We ran RPBE//r²SCAN+rVV10 on the reaction As4(g) → As4* (adsorption of a growth species) on (001)-oriented GaAs with a clean c(4×4)α surface (1.28 nm² cell) (remark: not checked against measurements) and found that its adsorption energy E_ads (negative if bound) is 0.08 eV.